We ran AM05 on Ga2GeIr2 in P-3m1 and found that its electronic DOS in a window of about ±0.2 eV centered on the Fermi energy is 0.362 states/eV per atom.

When HgTa3 in Pm-3n is calculated with vdW-DF-cx (remark: doubtful), the electronic DOS in a window of about ±0.2 eV centered on the Fermi energy is 1.572 states/eV per atom.

We ran PBEsol on Co5MgV4 in P4/mmm and found that its electronic DOS in a window of about ±0.2 eV centered on the Fermi energy is 0.997 states/eV per atom, its spin polarization near the Fermi level is 47.38 % and its maximum spin magnetic moment on a single atom is 1.221 μB.

When Ba3Mg4Sr in P4/mmm (+3% uniaxial deformation along [001], cell otherwise fixed) is calculated with HSE12s, the electronic DOS in a window of about ±0.2 eV centered on the Fermi energy is 0.772 states/eV per atom.

We ran TM on GaPd2Sc3Sn3 in P-6 and found that its electronic DOS in a window of about ±0.2 eV centered on the Fermi energy is 0.556 states/eV per atom.

We ran r2SCAN+rVV10 on CuNi2Se4 in C2/m (with the lattice vectors of CuFe2Se4) and found that its electronic DOS in a window of about ±0.2 eV centered on the Fermi energy is 0.596 states/eV per atom.

We ran r²SCAN on MnNi5 in Cmmm and found that its electronic DOS in a window of about ±0.2 eV centered on the Fermi energy is 0.621 states/eV per atom, its spin polarization near the Fermi level is -53.65 % and its maximum spin magnetic moment on a single atom is 3.425 μB.

When Ga2Pt3 in P-3m1 is calculated with WC, the electronic DOS in a window of about ±0.2 eV centered on the Fermi energy is 0.439 states/eV per atom.

We ran r²SCAN on simple cubic P (at a pressure of 5 GPa) and found that its electronic DOS in a window of about ±0.2 eV centered on the Fermi energy is 0.278 states/eV per atom and its average Fermi velocity is 16.84 10⁵ m/s.

When Lu6In2N in Fm-3m is calculated with PBEsol, the electronic DOS in a window of about ±0.2 eV centered on the Fermi energy is 0.842 states/eV per atom, the isotropic shear modulus μ (Hill approximation) is 47.40 GPa, the Hill Young's modulus E_H is 117.0 GPa, the elastic stiffness constant C11 is 125.5 GPa, the elastic stiffness constant C12 is 47.48 GPa and the elastic stiffness constant C44 is 53.98 GPa.

When Cu2GeHgSeTe3 in Cm is calculated with PBEsol+D3, the electronic DOS in a window of about ±0.2 eV centered on the Fermi energy is 0.085 states/eV per atom.

We ran PBEsol on GaNiY2 in P4/mmm (with the lattice vectors of Sc2NiGa) and found that its electronic DOS in a window of about ±0.2 eV centered on the Fermi energy is 0.519 states/eV per atom and its average Fermi velocity is 4.249 10⁵ m/s.